Calculated properties

Within DFT-PBE, InGaAsSb [#25] (6 GPa) is found to have a maximum first-shell bond length around gallium of 2.588 Å and a dilatation ΔV/V of -9.521 %.
Within DFT-PBE, In2GaAlO6 [Cm] (-0.5% biaxial strain in the (100) plane) is found to have a maximum first-shell bond length around gallium of 2.178 Å and a strain along the (100) plane normal of 0.505 %.
Within DFT-PBEsol, GaAlO3 [#8] (3 GPa) is found to have a maximum first-shell bond length around gallium of 2.069 Å and a dilatation ΔV/V of -1.605 %.
Within DFT (r2SCAN), Ga5AlAs6 [#8] (-1% (001) biaxial strain) is found to have a maximum first-shell bond length around gallium of 2.453 Å and a strain along the (001) plane normal of 0.684 %.
Within DFT-PBEsol, InGaAlN3 [#8] (-1% (001) biaxial strain) is found to have a maximum first-shell bond length around gallium of 1.984 Å and a strain along the (001) plane normal of 0.806 %.
Ga3AlSb4 [#38] (uniaxial [010] strain of -2%) was studied in DFT (LDA), where its maximum first-shell bond length around gallium equals 2.631 Å and its strain averaged over the two transverse directions equals 0.495 %.
Within DFT-PBEsol, AlGa2N3 [#44] (+1% (001) biaxial strain) is found to have a maximum first-shell bond length around gallium of 1.961 Å and a strain along the (001) plane normal of -1.117 %.
β-Ga2O3 (uniaxial [010] strain of +1%) was studied in DFT-PBE, where its maximum first-shell bond length around gallium equals 2.125 Å and its strain averaged over the two transverse directions equals -0.271 %.
Within DFT-PBE, Ga2Al2SbAs3 [#8] (+1.5% (010) biaxial strain) is found to have a maximum first-shell bond length around gallium of 2.670 Å and a strain along the (010) plane normal of -0.754 %.
Within DFT (r2SCAN), In3GaN4 [#6] (uniaxial [010] strain of +1%) is found to have a maximum first-shell bond length around gallium of 2.043 Å and a strain averaged over the two transverse directions of -0.293 %.
Within DFT-PBE, NdGa [Cmcm] (-2% biaxial strain in the (010) plane) is found to have a maximum first-shell bond length around gallium of 2.604 Å and a strain along the (010) plane normal of 1.642 %.
In2GaAlP4 [Cm] (-2% biaxial strain in the (001) plane) was studied in DFT (r2SCAN), where its maximum first-shell bond length around gallium equals 2.373 Å and its strain along the (001) plane normal equals 1.659 %.
Within r2SCAN+D3(BJ), CdGa2As2 [#65] (4 GPa) is found to have a maximum first-shell bond length around gallium of 2.770 Å and a dilatation ΔV/V of -5.223 %.
InGa5N6 [#8] (uniaxial [100] strain of +3%) was studied in DFT-PBEsol, where its maximum first-shell bond length around gallium equals 2.009 Å and its strain averaged over the two transverse directions equals -0.790 %.
Ga3Al3NAs5 [#25] (-0.8% (001) biaxial strain) was studied in DFT-PBE, where its maximum first-shell bond length around gallium equals 2.452 Å and its strain along the (001) plane normal equals 0.744 %.
In2Ga4ScAlSe12 [#1] (-0.75% (010) biaxial strain) was studied in DFT-PBEsol, where its maximum first-shell bond length around gallium equals 2.880 Å and its strain along the (010) plane normal equals 1.158 %.